Calculated properties

Compound & Symmetry & Method & Result & observed \\
\hline
monoclinic Sr$_3$Ce$_2$ZrP$_6$ & C2/m & r2SCAN & r²SCAN energy gap without spin-orbit interaction 0.63 eV & - \\
NaGaO2 & R-3m & r2SCAN & distance to the convex hull 16 meV per atom; cohesive energy E$_c$ 4.44 eV atom⁻¹; calculated density 5.08 g/cc & NaGaO2 (β-NaFeO2 type, Pna21): density 3.91 g/cm³ \\